## α-cristobalite SiO$_2$(101) surface with 4.9 single silanol groups per nm², Cl atom (in Cl3HHfInO2; bonded to Hf; one of 2 alike) of the adsorbed product of the step In-O-H* + HfCl4 → In-O-HfCl3* + HCl (earlier: InMe3 binds at O-H and loses Me as CH4, then H2O replaces the grafted group's Me with OH, releasing CH4 (twice)), surface coverage 0.61 nm⁻²
r2SCAN ΔSCF on r2SCAN+rVV10 geometries results
remark: not checked against measurements; the product may have lower forms
Cl 2p3/2 binding energy minus that of Cl bonded to Hf in gaseous HfCl$_4$: -1.80 eV
initial-state contribution to the chlorine 2p3/2 chemical shift from chlorine bonded to hafnium in HfCl$_4$ vapour: -1.09 eV
screening term in ΔE$_B$(Cl 2p3/2) relative to Hf-bound Cl in HfCl$_4$(g): -0.71 eV

## B at the Σ9 (114)[1-10] symmetric tilt grain boundary in bcc W, interstitial, 2.35 solute atoms per nm²
LAK + Landauer transport results
remark: the same calculation in r2SCAN missed its lab check on pure metals' clean boundaries; may not be converged
solute-induced increase in specific grain boundary resistance: -0.14 fΩ m²
area-specific resistance: 1.40 fΩ m²
1 − T̄ (T̄ = mean electron transmission probability): 51.8 %
area-normalised Landauer conductance, G/A: 0.3694 ×10¹⁵ S/m²